DFT results

We ran hybrid DFT (HSE06) on NdKTe₂ in R-3m, #166 and found that its energy above competing phases is -130 meV/atom.

When Cu₁₆Y₇LiO₃₂ in P1, #1 is calculated with hybrid DFT (HSE06), the energy above competing phases is 48 meV/atom.

We ran DFT (r2SCAN) on IrSnBr₅ in P2₁, #4 (remark: with spin-orbit coupling) and found that its energy above competing phases is 31 meV/atom.

We ran r2SCAN+U+rVV10 on V₂OF₈ in Cc, #9 and found that its energy above competing phases is 7 meV/atom.

When AlBe₃CuO₅ in P6₃mc, #186 is calculated with r2SCAN+U, the energy above competing phases is 7 meV/atom.

When MgB₂C₂ in P-3m1, #164 is calculated with DFT (r2SCAN), the energy above competing phases is 209 meV/atom.

We ran DFT (r2SCAN) on BiSc₃B₄O₁₂ in C2/c, #15 and found that its energy above competing phases is -1 meV/atom.

We ran DFT (r2SCAN) on Ti₂HfMg₂CN₄ in R3m, #160 and found that its energy above competing phases is 76 meV/atom and its states at Fermi level is 0.05 per eV per atom.

When CsAgSiTe3 in Cmcm is calculated with r2SCAN+rVV10, the energy above competing phases is 45 meV/atom.

We ran r2SCAN+rVV10 on Al₈In₁₀ZnSiP₂₀ in P1, #1 and found that its energy above competing phases is 12 meV/atom.

We ran DFT (r2SCAN) on Sn₂GaHf₄N₂ in P-6m2, #187 and found that its energy above competing phases is 108 meV/atom and its states at Fermi level is 0.36 per eV per atom.

When Ba4Ga2TiTeO12 in C2/m is calculated with DFT (r2SCAN), the energy above competing phases is 31 meV/atom.

We ran r2SCAN+U on LiNd₃CuHfS₄O₂₈Te₄ in P1, #1 and found that its energy above competing phases is 22 meV/atom.

When OsHf₇O₁₆ in P1, #1 is calculated with DFT (r2SCAN), the energy above competing phases is 93 meV/atom.

We ran DFT (r2SCAN) on FeMo₂₀Si₄₂ in Immm, #71 and found that its energy above competing phases is 17 meV/atom and its states at Fermi level is 0.08 per eV per atom.

When BiMgTaO6 in P42nm is calculated with DFT (r2SCAN) (remark: with spin-orbit coupling), the energy above competing phases is 51 meV/atom.